ordered PbTe0.25Se0.75 (C2/m) was studied in GFN1-xTB (tight binding), where its mean atomic volume equals 27 Å^3/atom.

Within HSE06, Br2ClRb3 (P-3m1) is found to have a mean atomic volume of 41 Å^3/atom.

Within PBEsol, AlAs3Ga3Sb (Amm2) is found to have a mean atomic volume of 24 Å^3/atom.

Zr3TiAs4 (P3m1) was studied in r2SCAN, where its mean atomic volume equals 20 Å^3/atom.

As2O8SrZr (C2/m) was studied in r2SCAN, where its mean atomic volume equals 15 Å^3/atom.

Within MACE-MPA-0 (machine-learned potential), Ca4Ga2GeIr4Si (I4mm) is found to have a mean atomic volume of 21 Å^3/atom.

Within PET-OMat-S (machine-learned potential), As3Cu4La2 (I-4m2) is found to have a mean atomic volume of 20 Å^3/atom.

Within r2SCAN, CdCsMgNaSb2 (Cm) is found to have a mean atomic volume of 33 Å^3/atom.

AuBi2Sb (R-3m) was studied in PBEsol, where its mean atomic volume equals 28 Å^3/atom.

Sn2PSe2 (C2/m) was studied in rev-vdW-DF2, where its mean atomic volume equals 25 Å^3/atom.

C4Ge4Si5Sn3 (Cm) was studied in PET-MAD-S 1.6 (machine-learned potential), where its mean atomic volume equals 17 Å^3/atom.

Within r2SCAN, Zr2TiN2 (C2/m) is found to have a mean atomic volume of 14 Å^3/atom.

Within r2SCAN, AlBa3Ga2Ir3Sr3 (Cm) is found to have a mean atomic volume of 35 Å^3/atom.

Au3CuMg4 (R-3m) was studied in r2SCAN, where its mean atomic volume equals 17 Å^3/atom.

AgNaPbSe2 (P2/c) was studied in r2SCAN, where its mean atomic volume equals 28 Å^3/atom.

Within PBEsol, Fe2NiPd5 (I4/mmm) is found to have a mean atomic volume of 14 Å^3/atom.